{"formula": "barium iron oxide BaFe2O4", "sg": "No. 146", "xc": "r2SCAN+U", "ΔHf [eV atom⁻¹]": -2.1}
{"formula": "CsLi2AsS4", "sg": "I-42m", "xc": "r2SCAN+rVV10", "ΔHf [eV atom⁻¹]": -1.0}
{"formula": "rhenium osmium carbide Re5OsC2", "sg": "No. 187", "xc": "r2SCAN meta-GGA", "ΔHf [eV atom⁻¹]": -0.1}
{"formula": "sodium barium chloride NaBaCl3", "sg": "No. 63", "xc": "r2SCAN+rVV10", "ΔHf [eV atom⁻¹]": -2.6}
{"formula": "nickel zinc silicide Ni2ZnSi", "sg": "No. 225", "xc": "r2SCAN meta-GGA", "ΔHf [eV atom⁻¹]": -0.4}
{"formula": "TlFeO2", "sg": "I-42d", "xc": "r2SCAN+U", "ΔHf [eV atom⁻¹]": -1.3}
{"formula": "magnesium zinc phosphide Mg2ZnP2", "sg": "No. 10", "xc": "r2SCAN+rVV10", "ΔHf [eV atom⁻¹]": -0.6}
{"formula": "Hf3ZrC4", "sg": "Pm-3m", "xc": "r2SCAN meta-GGA", "ΔHf [eV atom⁻¹]": -1.1}
{"formula": "K3Ni2F8", "sg": "Pmma", "xc": "HSE06 hybrid DFT", "ΔHf [eV atom⁻¹]": -2.6}
{"formula": "intermetallic LaPt2Al3", "sg": "No. 191", "xc": "DFT-LDA", "ΔHf [eV atom⁻¹]": -1.0}
{"formula": "copper antimonide Cu3Sb", "sg": "No. 225", "xc": "r2SCAN+rVV10", "ΔHf [eV atom⁻¹]": 0.2, "expt.": "Cu3Sb (phase not stated): formation enthalpy -2.5 kcal/mol, or -0.0271 eV/atom (298 K)"}
{"formula": "CdGeN2", "sg": "No. 29", "xc": "r2SCAN meta-GGA", "ΔHf [eV atom⁻¹]": -0.1}
{"formula": "iron titanium fluoride FeTiF6", "sg": "No. 148", "xc": "r2SCAN+rVV10", "ΔHf [eV atom⁻¹]": -3.2}
{"formula": "Cs3MnO2(SeO3)", "sg": "No. 2", "xc": "PBE+U", "ΔHf [eV atom⁻¹]": -1.7}
{"formula": "intermetallic Mn3Pd", "sg": "No. 221", "xc": "DFT (PBE)", "ΔHf [eV atom⁻¹]": 0.0}
{"formula": "W2Ni2OsSi", "sg": "Cmcm", "xc": "r2SCAN meta-GGA", "ΔHf [eV atom⁻¹]": -0.2}
{"formula": "KEuGeS4", "sg": "No. 4", "xc": "r2SCAN+rVV10", "ΔHf [eV atom⁻¹]": -1.3}
{"formula": "strontium platinum germanide SrPtGe", "sg": "No. 62", "case": "non-spin-polarized", "xc": "r2SCAN meta-GGA", "ΔHf [eV atom⁻¹]": -0.9}
{"formula": "lutetium copper gold oxide Lu4Cu3AuO12", "sg": "No. 6", "xc": "r2SCAN meta-GGA", "ΔHf [eV atom⁻¹]": -2.2}
{"formula": "HS2O3Cl3", "sg": "No. 2", "xc": "r2SCAN+D4", "ΔHf [eV atom⁻¹]": -0.6}
{"formula": "intermetallic ScIn3", "sg": "No. 139", "xc": "r2SCAN meta-GGA", "ΔHf [eV atom⁻¹]": -0.4}
{"formula": "magnesium nickel bromide MgNiBr6", "sg": "No. 34", "xc": "r2SCAN+rVV10", "ΔHf [eV atom⁻¹]": -0.8}
{"formula": "NiMnO2(OH)2", "sg": "Pm", "xc": "r2SCAN+U+rVV10", "ΔHf [eV atom⁻¹]": -1.4}
{"formula": "BiCdO2Br", "sg": "No. 63", "xc": "r2SCAN meta-GGA", "ΔHf [eV atom⁻¹]": -1.2}